Simulation summary

[r2SCAN+rVV10] Ta3Te2 [I4/mmm]: atomic volume = 22 Å^3/atom
[AMSET (on r2SCAN's bands)] YSc3S6 [P21/m]: electron drift mobility in the photodiode = 32.1 cm² V⁻¹ s⁻¹, hole mobility in the photodiode = 47.7 cm² V⁻¹ s⁻¹
[DFT (PBEsol)] Sm2PdAs2 [P63/mmc]: f-electron excitation energy to the unoccupied bands in the Hubbard-I approximation = 5.7 eV
[DD-RSH-CAM with spin-orbit coupling] AgAlTe2 [I-42d]: calculated bandgap difference (lowest direct − fundamental, DD-RSH-CAM) = 0.00 eV
[HSE06 hybrid DFT] defect chalcopyrite ZnGa2Te4: lattice contribution to the thermal conductivity at room temperature, maximum over all directions (Boltzmann transport, HSE06) = 6.01 W m⁻¹ K⁻¹, κ_L enhancement of the isotopically pure crystal over natural abundance at room temperature in HSE06 = 2.31 %
[r2SCAN meta-GGA] Ta2Co3Ge [P63/mmc]: incompressibility = 220 GPa
[r2SCAN, from the optical spectrum] ZrCuSn2 [P4/nmm], wavelength: 633, thickness: 10: intraband plasma frequency = 4.41 eV
[r2SCAN+rVV10] ScSbTe3 [R3m] (remark: without LO-TO splitting): highest phonon wavenumber at q = 0 (without LO–TO splitting) = 241 cm⁻¹
[r2SCAN+rVV10] CaBi2Se4 [R-3m]: aa component of the lattice thermal conductivity tensor at room temperature (BTE with r2SCAN force constants) = 3.16 W m⁻¹ K⁻¹, κ_lat,b (300 K, BTE, r2SCAN) = 3.16 W m⁻¹ K⁻¹, c-axis κ_lat at room temperature from first-principles Boltzmann transport (r²SCAN) = 0.92 W m⁻¹ K⁻¹, phonon mean free path at 50% cumulative lattice thermal conductivity at room temperature (BTE, r2SCAN) = 24.3 nm, direction-averaged phonon thermal conductivity of the isotopically pure crystal at room temperature from the Boltzmann transport equation with r2SCAN = 2.43 W m⁻¹ K⁻¹, 4-phonon to total scattering rate ratio for heat-carrying modes (phonon BTE, r2SCAN, 300 K) = 7.4 %
[HSE06 hybrid DFT] La2Be2O5 [C2/c]: calculated E_g^dir = 5.77 eV, calculated band gap in the presence of spin-orbit coupling = 5.75 eV, density = 6.11 g/cc, energy relative to competing phases = 27 meV atom⁻¹; vs expt.: density = 6.061 g/cm³ (monoclinic, single crystal, X-ray density, X-ray diffraction)
[r2SCAN meta-GGA] Sr3GaN3(0001) surface [P63/m]: surface energy σ = 0.6 J/m2
[HSE06 hybrid DFT] Ba4Pt3O9 [P1]: calculated E_g^dir = 3.49 eV
[r2SCAN+rVV10] Tl2CdSnS4(100) surface [I-42m]: surface energy σ = 0.3 J/m2
[r2SCAN meta-GGA] SrMgB2O5 [P21/c]: magnetic moment = 0.0 μ_B/atom
[r2SCAN+rVV10 with the gap of HSE06, with independent particles] In5As3Se3 [Pmm2]: max. principal RI (λ = 1550 nm) = 3.03
[r2SCAN+rVV10] InZr2S4 [P2/m], (001) surface: WF = 4.0 eV
[HSE06 hybrid DFT] CuAu-ordered CuGaS2: formation energy per atom = -0.7 eV per atom
[r2SCAN meta-GGA] Nb3Sb [Pm-3n], (100) surface: WF = 3.8 eV
[r2SCAN meta-GGA] TiNb2C2 [R-3m]: rigidity modulus = 141 GPa, modulus of elasticity in tension = 352 GPa
[r2SCAN meta-GGA] Zn3Al2Te6 [R3]: density = 5.04 g/cc, energy relative to competing phases = 17 meV atom⁻¹, cohesive energy E_c = 2.84 eV per atom
[r2SCAN with the gap of HSE06, with independent particles] Ag2TiO3 [C2/c]: thin-film extinction coefficient (k) at λ = 365 nm = 0.21, n_film(365 nm) = 2.92
[r2SCAN meta-GGA] InGeSe3 [P-31m]: density = 5.24 g/cc, energy relative to competing phases = -30 meV atom⁻¹, cohesive energy E_c = 3.29 eV per atom
[r2SCAN meta-GGA] Pb3GeO8 [Immm]: formation energy per atom = -1.1 eV per atom
[r2SCAN meta-GGA] rocksalt VN [Fm-3m]: largest local moment = 1.05 μB, volume magnetization μ_0M = 0.00 T, magnitude of the spin polarisation of the Fermi-level density of states = 0.00 %, magnetic energy difference ΔE = E_other − E_FM (lowest-energy other order) = -141 meV per magnetic atom
[r2SCAN meta-GGA] Zr3NiAs2 [Pnma]: current spin polarisation (positive for majority spin) = 0.00 %, minimum plasma frequency over all directions = 1.61 eV, largest principal plasma frequency = 3.43 eV, resistivity × mean free path (ρλ) = 23.7 10⁻¹⁶ Ω m², resistivity–mean free path product along the most favorable axis = 13.4 10⁻¹⁶ Ω m², ρλ figure of merit along the least favorable axis = 59.1 10⁻¹⁶ Ω m²
[r2SCAN meta-GGA] TaPd3 [Pm-3m]: density = 13.57 g/cc, energy relative to competing phases = 187 meV atom⁻¹, cohesive energy E_c = 5.34 eV per atom, density of states at the Fermi energy = 1.27 per eV per atom
[Boltzmann equation in r2SCAN] SrCrO4 [P21/c]: ratio of coherence conductivity κ_c to total lattice thermal conductivity κ_L at room temperature (BTE with the r2SCAN functional) = 27.68 %, κ_L,max/κ_L,min at room temperature (r2SCAN, BTE) = 1.29, lattice thermal conductivity along the least conductive direction at room temperature (BTE, r2SCAN) = 1.26 W m⁻¹ K⁻¹, r2SCAN BTE mode-averaged phonon linewidth normalized by frequency at room temperature = 4.08 %, mean phonon thermal conductivity at room temperature calculated with the r2SCAN functional = 1.44 W m⁻¹ K⁻¹
[r2SCAN meta-GGA] CaAuAs [P63/mmc]: magnetic moment = 0.0 μ_B/atom
[derived from AMSET without the carriers' screening of phonons (r2SCAN's bands fitted to HSE06's, with spin-orbit coupling), and from the phonons' Boltzmann equation (r2SCAN+rVV10)] nadorite (PbSbO2Cl): peak p-type ZT at 600 K with the lattice thermal conductivity scaled from 300 K = 0.118
[isotropic Eliashberg theory in PBEsol] BaIn5 [P6/mmm]: superconducting transition temperature from isotropic Eliashberg theory = 3.6 K
[r2SCAN meta-GGA] ScNbB3 [Cmcm]: magnetic moment = 0.0 μ_B/atom
[HSE06 hybrid DFT] Cu2ZnSnS4 [Pc]: calculated E_g^dir = 1.35 eV, calculated band gap in the presence of spin-orbit coupling = 1.34 eV